## SrIr2 in Fd-3m, #227
DFT (PBEsol) results
electronic DOS in a window of about ±0.4 eV centered on the Fermi energy: 1.004 states/eV per atom

## Ta2W2Se7Te in Cm, #8
PBE+D3(BJ) results
remark: doubtful
electronic DOS in a window of about ±0.4 eV centered on the Fermi energy: 0.453 states/eV per atom

## Ti4Si3Ge in Fmmm, #69
r2SCAN+SOC results
electronic DOS in a window of about ±0.4 eV centered on the Fermi energy: 0.560 states/eV per atom

## YRu2Si2 in I4/mmm, #139, neutral Y-site vacancy, 25 atoms per supercell
BLYP results
electronic DOS in a window of about ±0.4 eV centered on the Fermi energy: 0.509 states/eV per atom

## TaMo3S8 in P-6m2, #187
GFN1-xTB (tight binding) results
remark: doubtful: it relaxed to a cell whose proportions differ from the given one's by over 8%
electronic DOS in a window of about ±0.4 eV centered on the Fermi energy: 0.215 states/eV per atom

## Mo2RuIrO8 in P2/m
MS2 results
electronic DOS in a window of about ±0.4 eV centered on the Fermi energy: 0.501 states/eV per atom

## Hf4CN3 in C2/m, #12
DFT (r2SCAN) results
electronic DOS in a window of about ±0.4 eV centered on the Fermi energy: 0.250 states/eV per atom

## Al8C3Si3 in P1
rev-vdW-DF2 results
electronic DOS in a window of about ±0.4 eV centered on the Fermi energy: 0.208 states/eV per atom

## Nb3Sb in P4_2/mmc, #131, Nb-site Zr (site 1 of 2), (001)-oriented, in-plane biaxial strain of -2.4%, 1 of 24 sites doped
DFT (LDA) results
electronic DOS in a window of about ±0.4 eV centered on the Fermi energy: 0.605 states/eV per atom

## Hf2Ta2S4TeSe3, sheet
DFT (PBE) results
remark: doubtful
electronic DOS in a window of about ±0.4 eV centered on the Fermi energy: 0.381 states/eV per atom

## SnSiGe2 in R3m, #160, neutral Ge on the Si site (site 1 of 2), 32 atoms per supercell
DFT (LDA) results
electronic DOS in a window of about ±0.4 eV centered on the Fermi energy: 0.087 states/eV per atom

## ZrNbMo2S8 in P3m1, #156, Mo-site In (site 2 of 2), 1/6 substitution
vdW-DF-C09 results
electronic DOS in a window of about ±0.4 eV centered on the Fermi energy: 0.408 states/eV per atom

## Ge2Si9C in P3m1, #156, Ge-site In (next to 3 C and 1 Si), 1/6 substitution
GFN1-xTB (tight binding) results
remark: doubtful: the average over energy may be far from the value at the Fermi level itself, and can even change the other way
electronic DOS in a window of about ±0.4 eV centered on the Fermi energy: 0.151 states/eV per atom

## Ta5Nb2C7 in C2/m, #12, C-site N (site 2 of 4), 14.3% N doping
DFT (PBE) results
electronic DOS in a window of about ±0.4 eV centered on the Fermi energy: 0.331 states/eV per atom

## Pd2Cu3 in P4/mmm, #123, Cu-site Au (site 2 of 4), 16.7% Au doping
DFT (LDA) results
remark: doubtful
electronic DOS in a window of about ±0.4 eV centered on the Fermi energy: 0.481 states/eV per atom

## IrO2 in P42/mnm, neutral B interstitial, 24-atom cell
optB88-vdW results
electronic DOS in a window of about ±0.4 eV centered on the Fermi energy: 0.402 states/eV per atom

## rock-salt vanadium(IV) carbide in Fm-3m, #225, vanadium-site Ti, 25% Ti doping
DFT (r2SCAN) results
electronic DOS in a window of about ±0.4 eV centered on the Fermi energy: 0.480 states/eV per atom

## Fe3Co2Ni in P4/mmm, #123, neutral Co on the Ni site, 24 atoms per supercell
DFT (LDA) results
electronic DOS in a window of about ±0.4 eV centered on the Fermi energy: 1.166 states/eV per atom
spin polarization near the Fermi level: -55.84 %
total magnetic moment per cell: 47.89 μB
largest single-site spin moment (m_max): 2.561 μB

## NbWO4 in P-6m2, #187
PBE+D3(BJ) results
remark: doubtful
electronic DOS in a window of about ±0.4 eV centered on the Fermi energy: 0.330 states/eV per atom

## CrB-type nickel monoboride, neutral B-site vacancy, 24 atoms per supercell
DFT (r2SCAN) results
electronic DOS in a window of about ±0.4 eV centered on the Fermi energy: 0.330 states/eV per atom

## rock-salt hafnium(III) nitride, N-site O, 1/16 substitution
DFT (r2SCAN) results
electronic DOS in a window of about ±0.4 eV centered on the Fermi energy: 0.284 states/eV per atom

## B2 NiGa in Pm-3m, #221, Ga-site In, 1/16 substitution
revTPSS results
electronic DOS in a window of about ±0.4 eV centered on the Fermi energy: 0.439 states/eV per atom

## Ba2CuO2Te in P4/mmm
PBE+D3(BJ) results
electronic DOS in a window of about ±0.4 eV centered on the Fermi energy: 0.289 states/eV per atom

## Sc2CN in P4/mmm, #123
r2SCAN+D3(BJ) results
electronic DOS in a window of about ±0.4 eV centered on the Fermi energy: 0.415 states/eV per atom
Hill-averaged shear modulus G_H: 119.8 GPa
VRH-averaged elastic modulus E: 296.4 GPa
alloy formation enthalpy from the Fm-3m parent compounds ScN and ScC: 39.2 meV per atom
polycrystalline Poisson's ratio ν (Hill average): 0.237
longitudinal wave speed c_L in a polycrystal: 9.280 km/s

## BeTiNi2 in P4/mmm, neutral Ni-on-Ti antisite, 32-atom cell
DFT (PBEsol) results
electronic DOS in a window of about ±0.4 eV centered on the Fermi energy: 0.637 states/eV per atom

## Pd5CaSe in P4/mmm, Zn substituting for Ca, 1 in 4
DFT (PBEsol) results
electronic DOS in a window of about ±0.4 eV centered on the Fermi energy: 0.356 states/eV per atom

## δ-TiH2 in Fm-3m, F substituting for H, 1 in 16
DFT (r2SCAN) results
electronic DOS in a window of about ±0.4 eV centered on the Fermi energy: 0.536 states/eV per atom

## Mo4S3Te5, Te-site As (site 2 of 5) in a sheet, 10% As doping
DFT (PBE) results
electronic DOS in a window of about ±0.4 eV centered on the Fermi energy: 0.394 states/eV per atom

## titanium(III) nitride in Immm, #71, neutral interstitial O, 32-atom simulation cell, +1% equibiaxial strain parallel to (110)
DFT (LDA) results
electronic DOS in a window of about ±0.4 eV centered on the Fermi energy: 0.417 states/eV per atom

## LaTh3Zn2 in Fmm2
DFT (r2SCAN) results
electronic DOS in a window of about ±0.4 eV centered on the Fermi energy: 1.106 states/eV per atom
highest zone-center phonon frequency of the computed cell: 158.3 cm^-1
alloy formation enthalpy from the I4/mcm parent compounds Th2Zn and La2Zn: 28.84 meV per atom

## AgIn3 in P6_3/mmc, #194
DFT (PBEsol) results
electronic DOS in a window of about ±0.4 eV centered on the Fermi energy: 0.414 states/eV per atom

## Be4PdZn in F-43m
vdW-DF-C09 results
electronic DOS in a window of about ±0.4 eV centered on the Fermi energy: 0.179 states/eV per atom